Computed values

NaGaS2 (space group I-42d) by HSE06 => E_form -1.08 eV/atom
CoB (space group Pnma) by PBEsol => E_form -0.48 eV/atom
InMgLiO3 (space group Imm2) by r2SCAN+rVV10 => E_form -2.33 eV/atom
CdMgO2 (space group R-3m) by r2SCAN => E_form -2.06 eV/atom
GaMg2AgTe4 (space group I-4) by r2SCAN => E_form -0.68 eV/atom
Rh3Ni2La (space group P6/mmm) by r2SCAN => E_form -0.36 eV/atom
UHf4N5 (space group R-3m) by r2SCAN => E_form -1.85 eV/atom
TaSiAs (space group P4/nmm) by r2SCAN => E_form -0.55 eV/atom
Al3CuP2Se2 (space group P-4m2) by HSE06 => E_form -0.77 eV/atom
AlSiCN (space group Pmn2_1) by r2SCAN+rVV10 => E_form -0.95 eV/atom
Ir3Se8 (space group R-3) by optB86b-vdW => E_form -0.30 eV/atom
Sc4CS2 (space group Cmmm) by r2SCAN => E_form -1.48 eV/atom
CsCl-type ZnDy by r2SCAN => E_form -0.39 eV/atom
Cu by r2SCAN+rVV10 => E_form 0.00 eV/atom
zeta-Ti4N3 by r2SCAN => E_form -1.75 eV/atom
chalcopyrite GaCuSe2 by HSE06 => E_form -0.64 eV/atom [lab value: formation enthalpy = -316.6 kJ/mol]
Al2CS (space group P-3m1) by optB86b-vdW => E_form -0.66 eV/atom
MnNaAs (space group P4/nmm) by r2SCAN => E_form -0.68 eV/atom
BiCa2K3O6 (space group C2/m) by r2SCAN => E_form -2.08 eV/atom
antiperovskite Mg3AsN by HSE06 => E_form -0.81 eV/atom
Mn3O2F4 (space group P4_2/mnm) by r2SCAN => E_form -2.58 eV/atom
GaY3S6 (space group Cmc2_1) by r2SCAN+rVV10 => E_form -2.03 eV/atom
defect chalcopyrite In2CdSe4 by HSE06+D3 => E_form -0.67 eV/atom
TiV3O8 (space group P1) by r2SCAN+U => E_form -2.65 eV/atom